Q: What does DFT-HSE06 give for F on O's site next to P on Si's site in α-quartz SiO2 in P3221 (charge -1, spin 1/2, about C1 symmetry, nucleus: O with 2 Si at 1.60 to 1.67 Å, 3.69 Å from the atom with the most spin) (remark: this charge is never the stable one)?
A: The PAW-sphere p spin population of the atom is 0.021 electrons.